First-principles data

compound; space group; system; theory; work function Φ [eV]
(111)-oriented LaSnTe3 surface; P4/nmm, No. 129; -; r²SCAN+rVV10; 4.28
(10-10)-oriented LiPt3B surface; P-62m, No. 189; -; DFT (r2SCAN); 4.18
(110)-oriented ThPtSi surface; I4_1md, No. 109; -; r²SCAN+rVV10; 3.70
(100)-oriented Nb4CuSiSb2 surface; I4/mcm, No. 140; -; DFT (r2SCAN); 4.17
(010)-oriented LaRh surface; Cmcm, No. 63; -; r²SCAN+rVV10; 2.85
CaAu; I41/amd; (112) surface; DFT-PBE; 3.13
(10-10)-oriented Ba3ScTe2S3 surface; P6_3/mcm, No. 193; -; r²SCAN+rVV10; 1.99
(110)-oriented SrPd surface; Pm-3m, No. 221; -; DFT-PBE; 2.81